DFT results

Within PBEsol, tetragonal Ge₂LaMn₂ (space group I4/mmm) is found to have an a-axis lattice constant of 4.006 angstrom, a unit-cell parameter c of 10.90 angstrom, a ρ of 7.480 g/cm^3, an average distance from each atom to its closest neighbor of 2.559 angstrom and a minimum interatomic distance of 2.411 angstrom. When it is measured, a = 4.198, c = 10.985 Å (ThCr2Si2 type, powder, X-ray diffraction).
gamma-AlLiO₂(001) (9.4 Å thick film) was studied in PBEsol+D3(BJ) (remark: doubtful: it includes the strain energy of another functional's geometry), where its surface energy equals 2.01 J/m².
Within PBEsol, the Va_In (q = 0) defect (site 4 of 5) in monoclinic As₃In₅PSb (space group Cm) (vs. pure elements, 30 atoms/cell) (remark: doubtful) is found to have a formation energy of 2.71 eV.
Within LDA, tetragonal C₂N₆Nb₅Ta₂W (space group I4mm) is found to have a cell volume per atom of 10.4 Å³/atom.